* BaFe₂S₄(100) [I4/m], 7.3 Å thin film: LDA (remark: doubtful) density of states within about 0.2 eV of the Fermi level 0.941 states/eV per atom
* ordered Ta₀.₅Nb₀.₅P(100) [Imm2], 9.9 Å thin film: GGA-PBEsol surface energy 3.0 J/m²
* HfNiSi2 [Pmn21], (100) surface, 7.7 Å film: GGA-PBEsol mean distance to the nearest neighbour 2.408 Å, distance between the film's outermost nuclei 6.036 Å, shortest distance between two atoms 2.282 Å
* N₂Na₃O₆P(010) [Imm2], 10.5 Å thin film: GGA-PBEsol surface energy 0.2 J/m²